Simulation summary

rev-vdW-DF2 on r²SCAN+rVV10 geometries run on free-standing graphene with a six-atom hole (one ring), in a periodic sheet of 66 atoms finished: size of the largest atomic moment that opposes the main one (in its PAW sphere) = 0.51 μB, size of the largest atomic moment (in its PAW sphere) = 0.51 μB